Computed values

Within r2SCAN+rVV10, Ni3ZnAl6 in P-3m1, No. 164 (partner: Al(111)) is found to have a r2SCAN+rVV10 work of adhesion W_ad with Al(111) of 2.27 J m⁻² and a wetting ratio W_ad/2γ with Al(111) (r²SCAN+rVV10) of 1.03.